Calculated properties

Pt2Al3 (P-3m1), at 4 GPa by DFT (LDA) → volume per atom 15.3 Å³ per atom
YB<sub>6</sub> (Pm-3m, no. 221) by rSCAN → volume per atom 9.7 Å³ per atom
Heusler Co<sub>2</sub>FeGe by SevenNet-l3i5 (machine-learned potential) → volume per atom 11.8 Å³ per atom
TeCrO6 (Pm, no. 6) by PBE+D3(BJ) → volume per atom 14.3 Å³ per atom